r²SCAN predicts that CaCo3As2 in C2/m has an average Ca Bader charge of 1.40 e, an average Co Bader charge of 0.11 e and an average As Bader charge of -0.86 e.
r²SCAN gives Mg4Pd2Zn3 in P-3m1 an average Mg Bader charge of 1.56 e, an average Pd Bader charge of -1.95 e and an average Zn Bader charge of -0.78 e.
r²SCAN+rVV10 predicts that InF4 in C2/m has an average In Bader charge of 2.19 e and an average F Bader charge of -0.55 e.
r²SCAN gives Pd3Au4Bi in Immm an average Pd Bader charge of -0.05 e, an average Au Bader charge of -0.15 e and an average Bi Bader charge of 0.77 e.
r²SCAN predicts that Ni3Cu in C2/m, No. 12 has an average Ni Bader charge of -0.01 e and an average Cu Bader charge of 0.03 e.
r²SCAN+U predicts that CeAsO4 in P21/c has an average Ce Bader charge of 2.29 e, an average As Bader charge of 2.82 e and an average O Bader charge of -1.28 e.
r²SCAN predicts that Mg6NiPd5 in Cmmm, No. 65 has an average Mg Bader charge of 1.58 e, an average Ni Bader charge of -1.25 e and an average Pd Bader charge of -1.64 e.
r²SCAN+rVV10 gives Cs2SnSe4 in C2/m an average Cs Bader charge of 0.81 e, an average Sn Bader charge of 1.24 e and an average Se Bader charge of -0.71 e.
r²SCAN predicts that NaCuUSe4 in P21/m, No. 11 has an average Na Bader charge of 0.88 e, an average Cu Bader charge of 0.38 e, an average U Bader charge of 1.97 e and an average Se Bader charge of -0.81 e.
r²SCAN predicts that ErCoGa in Pnma, No. 62 has an average Er Bader charge of 1.46 e, an average Co Bader charge of -0.76 e and an average Ga Bader charge of -0.69 e.
r²SCAN+rVV10 gives Zr2IBr5 in Amm2 an average Zr Bader charge of 1.82 e, an average I Bader charge of -0.51 e and an average Br Bader charge of -0.63 e.
r²SCAN+rVV10 gives TlSnAsTe3 in P21/m an average Tl Bader charge of 0.45 e, an average Sn Bader charge of 0.74 e, an average As Bader charge of 0.03 e and an average Te Bader charge of -0.41 e.
r²SCAN+U gives K2CoNpO6 in I4/mmm, No. 139 an average K Bader charge of 0.87 e, an average Co Bader charge of 1.68 e, an average Np Bader charge of 2.83 e and an average O Bader charge of -1.04 e.
r²SCAN+U predicts that Ba2YCrO6 in Fm-3m, No. 225 has an average Ba Bader charge of 1.58 e, an average Y Bader charge of 2.17 e, an average Cr Bader charge of 2.23 e and an average O Bader charge of -1.26 e.
r²SCAN+rVV10 predicts that (NH4)2H2P2O6 in Pccn, No. 56 has an average N Bader charge of -1.21 e, an average H Bader charge of 0.54 e, an average P Bader charge of 3.03 e and an average O Bader charge of -1.51 e.
r²SCAN+rVV10 gives C14H14ClNO4 in P-1 an average C Bader charge of 0.39 e, an average H Bader charge of 0.06 e, an average O Bader charge of -1.17 e, an average N Bader charge of -1.30 e and an average Cl Bader charge of -0.23 e.
r²SCAN+rVV10 predicts that C10H10Cu3N4O12 in P21/c, No. 14 has an average Cu Bader charge of 1.24 e, an average C Bader charge of 0.86 e, an average O Bader charge of -1.23 e, an average N Bader charge of -0.74 e and an average H Bader charge of 0.54 e.
r²SCAN gives Ni3InSn5 in C2/m, No. 12 an average Ni Bader charge of -0.63 e, an average In Bader charge of 0.40 e and an average Sn Bader charge of 0.30 e.
r²SCAN gives Li4SnGeO6 in C2, No. 5 an average Li Bader charge of 0.90 e, an average Sn Bader charge of 2.52 e, an average Ge Bader charge of 2.47 e and an average O Bader charge of -1.43 e.
r²SCAN gives Nb3Se4 in C2/m, No. 12 an average Nb Bader charge of 1.30 e and an average Se Bader charge of -0.97 e.
r²SCAN gives Nb5WMn4 in P4/mmm, No. 123 an average Nb Bader charge of 0.73 e, an average W Bader charge of -0.77 e and an average Mn Bader charge of -0.72 e.
r²SCAN gives NaCuZrSe3 in Pnma, No. 62 an average Na Bader charge of 0.88 e, an average Cu Bader charge of 0.30 e, an average Zr Bader charge of 2.02 e and an average Se Bader charge of -1.07 e.
r²SCAN+rVV10 predicts that NiCoTe4 in C2/m, No. 12 has an average Ni Bader charge of 0.05 e, an average Co Bader charge of 0.11 e and an average Te Bader charge of -0.04 e.
r²SCAN+rVV10 gives HgSb2Se4 in C2/m, No. 12 an average Hg Bader charge of 0.41 e, an average Sb Bader charge of 1.03 e and an average Se Bader charge of -0.62 e.